First-principles data

At the PBEsol level, cubic perovskite potassium tin iodide (at 6 GPa) (remark: doubtful: the k-mesh, or the interpolation on it, may be too coarse; without LO-TO splitting) shows a highest-frequency Γ mode without LO–TO splitting of 153 cm-1.
Experimentally, unstrained AlN (phase not stated) has a refractive index of 2.2 (single crystal, approximate, nearly constant over 400-600 nm). Experimentally, unstrained AlN (zinc blende, F-43m) has an electronic permittivity of 4.2. At the PW91 level, cubic aluminum nitride [F-43m] (biaxially strained by +2% in the (111) plane) shows a wavenumber of the lowest-lying optical phonon at the Brillouin zone centre (negative if imaginary) of 599.6 cm-1, a mean electronic dielectric constant ε∞ of 4.661, a zero-frequency electronic refractive index (directional average) of 2.159 and a ne − no of -0.022.